Simulation summary

When an oxygen self-interstitial paired with hafnium on the indium site in c-In2O3 (charge +1, on the In site with 6 O at 2.13 to 2.23 Å) is calculated with r²SCAN, the Bader charge of one In atom 3.0 Å from the defect center is 1.94 e, the Bader charge of one O atom 3.1 Å from the defect center is -1.32 e, the Bader charge of one In atom 3.2 Å from the defect center is 1.95 e, the Bader charge of one In atom 3.4 Å from the defect center is 1.94 e, the Bader charge of one O atom 3.5 Å from the defect center is -1.28 e and the average Bader charge of 2 O atoms 3.6 Å from the defect center is -1.27 e.